Calculated properties

At the r²SCAN level, ε-FeSi (space group P213) shows a ΔEf of -0.3 eV/atom. In the lab, FeSi (P213) shows a formation enthalpy of -18.8 kcal/mol (293 K, aluminium solution calorimetry).

According to PBE, Ba₂AuP₂ (space group C2/m) has a ΔEf of -0.9 eV/atom.

According to r2SCAN+rVV10, CaMg₂N₂ (space group P3̄m1) has a ΔEf of -1.0 eV/atom.

At the PBE level, Ti₆OsIr (space group Pm3̄) shows a ΔEf of -0.4 eV/atom.